Computed values

reaction AlH3(N(CH3)3)* → AlH2(N(CH3)3)* + H* on Al/Sc-terminated Al3Sc(111) precovered with 5.2 I per nm², lateral cell area: 1.16 nm²
functional: RPBE//rev-vdW-DF2
saddle-point energy with respect to the gaseous reactant: 0.28 eV